First-principles data

[GGA-PBEsol] ordered PbSnSe0.5Te1.5 [#8]: onset of strong absorption (10 per μm) = 0.863 eV, reflectance at 589 nm = 73.29 %, refractive index at 589 nm = 4.337, extinction coefficient at 589 nm = 6.038, refractive index at 193 nm = 1.265, extinction coefficient at 193 nm = 1.779
[GGA-PBEsol] Ca6PtO8 [#225]: onset of strong absorption (10 per μm) = 3.739 eV, reflectance at 589 nm = 14.44 %, refractive index at 589 nm = 2.226, extinction coefficient at 589 nm = 0.003, refractive index at 193 nm = 1.410, extinction coefficient at 193 nm = 0.668